DFT results

harmonic transition-state theory on rev-vdW-DF2 predicts that the dissociation of adsorbed Si2H6 into adsorbed SiH3SiH2 and adsorbed H on the Si-terminated (011) surface of PtSi (b < a < c setting) precovered with 6.3 Cl per nm² (A = 1.58 nm²) (remark: this method missed its lab check on clean surfaces' barriers) has a log₁₀ of the forward rate constant k_f (s⁻¹) at 200 °C of 6.0, a log₁₀ of the forward rate constant k_f (s⁻¹) at 300 °C of 6.8, a log₁₀ of the forward rate constant k_f (s⁻¹) at 400 °C of 7.4 and a common logarithm of the reaction probability per surface collision from the gas phase at 300 °C, layer blocking not included of -6.5.

HSE06 ΔSCF on r²SCAN geometries gives an O atom (neighbours Zn at 2.01 Å (which has 4 O), In at 2.13 Å (5 O), In at 2.16 Å (5 O), In at 2.23 Å (5 O); 2.6 Å from the defect) at an O vacancy holding two H (charge 0; as two H on metals; the missing O was bonded to 3 In and 1 Zn; nearest metals In at 2.0 Å, In at 2.1 Å, Zn at 2.5 Å, In at 2.6 Å and Zn at 3.2 Å) in amorphous In-Ga-Zn oxide (In:Ga:Zn = 2:1:3) (remark: not checked against measurements; a learned potential made the glass) an oxygen 1s core-level binding energy minus its mean value in the film without defects of 0.10 eV.

r²SCAN gives antisite nitrogen on the boron sublattice (NB) in BN in #216 (net spin moment: 1 μB for charge -1, 0 μB for charge -2, metastable defect configuration for charge -1) a mass-weighted lattice relaxation ΔQ between the -1 and -2 charge states of 0.94 amu^½ Å and a largest atomic displacement between the -1 and -2 charge states of 0.16 Å.

r²SCAN predicts that Ag diffusion along the [1-210] symmetric tilt boundary with a (10-12) boundary plane in hcp Ru (remark: this method missed its lab check) has an activation energy for diffusion along [1-210] (including any defect formation energy) of 3.68 eV, an activation energy for diffusion along [10-1-1] (including any defect formation energy) of 4.35 eV, an activation energy difference relative to bulk diffusion, along the easiest direction of -1.12 eV and an E_a,gb(min) − E_a,bulk + ΔE_seg of -1.75 eV.